diamond cubic Si (#227), substitutional cobalt, charge -1, spin 1, about Cs symmetry, nucleus: Co with 4 Si at 2.31 to 2.33 Å, part of the defect and with the most spin; DD-PBE0 on HSE06 geometries (remark: transition-metal guests' couplings missed their lab check; the orbital term is left out, and may be large); ⁵⁹Co Fermi contact coupling constant -51.1 MHz; anisotropic ⁵⁹Co hyperfine parameter b (A∥ = a + 2b) -27.3 MHz